DFT results

Crystal, Symmetry, Case, Theory, Remark, Result
Rh, Fm-3m, "free-standing 0.44 nm diameter [110] nanowire, 3 atoms per repeat", PBEsol on rescaled r²SCAN geometries, this method missed its lab check on elements' work functions; the relaxation wasn't fully converged, work function 4.50 eV
bare Pt(111) slab, -, "full inhibitor layer of bis(dimethylamino)dimethylsilane (bound by SiMe2(NMe2)2 → SiC6H17N2* + ½ H2), inhibitor coverage 1.2 nm⁻² (molecules), 1.67 nm² cell", r²SCAN+rVV10, another form might fill its gaps, work function 3.36 eV
adlayer of hfac on Cu(111), -, "1.41 nm² cell, hfac: hexafluoroacetylacetonate", rev-vdW-DF2, -, "work function of the adsorbate-covered surface at 0.7 per nm² 4.94 eV; q_Bader per adsorbate (average, 0.7 nm⁻²) -0.90 e; work function of the adsorbate-covered surface at 2.1 per nm² 5.23 eV; q_Bader per adsorbate (average, 2.1 nm⁻²) -0.81 e; work function of the adsorbate-covered surface at 2.8 per nm² 5.16 eV; q_Bader per adsorbate (average, 2.8 nm⁻²) -0.80 e"
Al3Sc, Pm-3m, "free-standing 1.31 nm diameter [111] nanowire, 56 atoms per repeat, as Al42Sc14", PBEsol on rescaled r²SCAN geometries, this method missed its lab check on elements' work functions, work function 3.83 eV
NO adsorbed on Mo(321), -, A = 1.11 nm², rev-vdW-DF2, the surface itself rearranges, "work function of the adsorbate-covered surface at 11.7 per nm² 6.28 eV; q_Bader per adsorbate (average, 11.7 nm⁻²) -1.12 e"
Rh(110) substrate with a pseudomorphic Ir coating, -, film thickness of 2 monolayers, r²SCAN+rVV10, the slab's magnetism may be an artefact, "work function 5.13 eV; shortest distance between the first layer and substrate Rh atoms 2.74 Å; Bader partial charge per atom in the first layer -0.03 e; surface-layer spin moment per atom, magnitude, from Hirshfeld analysis 0.04 μB; d-band center of the top layer relative to the Fermi level -2.34 eV"
W, #229, "freestanding 0.67-nm-thick (110)-oriented thin film, slab of 3 atomic layers, ordered H adlayer (7 atoms/nm²) on the top surface", PBEsol on rescaled r²SCAN geometries, this method missed its lab check on elements' work functions, (Φ_top + Φ_bottom)/2 4.84 eV
Ag, #225, "freestanding 1.9-nm-thick (111)-oriented thin film, number of atomic layers N = 8", RPBE on rescaled r²SCAN geometries, this method missed its lab check on elements' work functions, work function 4.18 eV
"Sn adatom on free-standing N-doped monovacancy graphene, with the 3 atoms around the C vacancy replaced by N", -, "adsorption site, 71-atom periodic sheet", r²SCAN+rVV10, -, adatom-side work function 3.45 eV
CoSi₂, #225, "freestanding 1.13-nm-thick (110)-oriented thin film, slab of 6 atomic layers, ordered O adlayer (5 atoms/nm²) on the top surface", PBEsol on rescaled r²SCAN geometries, this method missed its lab check on elements' work functions, (Φ_top + Φ_bottom)/2 5.20 eV
an adlayer of CO on Ru(10-15), -, 1.35 nm² cell, rev-vdW-DF2, -, "work function of the adsorbate-covered surface at 15.5 per nm² 6.63 eV; q_Bader per adsorbate (average, 15.5 nm⁻²) -0.34 e"
Pt(110) substrate with a pseudomorphic Ni coating, -, film thickness of 3 monolayers, r²SCAN+rVV10, "the slab's magnetism may be an artefact; two layers have merged into one denser, buckled layer", "work function 4.88 eV; shortest distance between the first layer and substrate Pt atoms 2.48 Å; Bader partial charge per atom in the first layer 0.25 e; surface-layer spin moment per atom, magnitude, from Hirshfeld analysis 0.94 μB; d-band center of the top layer relative to the Fermi level -1.75 eV"